First-principles data

Q: What does r²SCAN give for intermetallic CrPd3 (#139) (-2.4% isotropic strain within the (001) plane) (remark: doubtful)?
A: The energy relative to the unstrained cell is 8.489 meV/atom and the mean in-plane stress, positive in tension is -4.084 GPa.

Task: estimate the PET-OMat-S (machine-learned potential) result for K2TeBrCl5 (#107) (uniaxial strain ∥ [100]: +1.2%).
Answer: energy relative to the unstrained cell 0.031 meV/atom and uniaxial stress, positive in tension 0.137 GPa

Q: What does PBEsol give for RbBrCl2 (R-3m) (+1% biaxial strain in the (0001) plane)?
A: The computed smallest direct gap is 2.540 eV.

Q: What does PBEsol+D3(BJ) give for BaSrAl4S8 (barium strontium aluminum sulfide) (#21) (+2% (100) biaxial strain, out-of-plane dimension fixed)?
A: The computed band gap is 3.87 eV.

Task: estimate the rVV10 result for C26H10F4S4 (#14).
Answer: lowest optical phonon at the zone centre (negative if imaginary) 20.86 cm⁻¹

Q: What does PBE+U give for CsNa2Mn2F7 (I4/mmm)?
A: The formation energy is -2.94 eV per atom.

Q: What does PBEsol+SOC give for FeCoSi (iron cobalt silicide) (#156) (+2% isotropic strain within the (11-20) plane)?
A: The net magnetic moment is 0.96 μB per atom.

Task: estimate the HSE06 result for In2BiSe (indium bismuth selenide) (#65).
Answer: density of states within about 0.4 eV of the Fermi level 0.290 states/eV per atom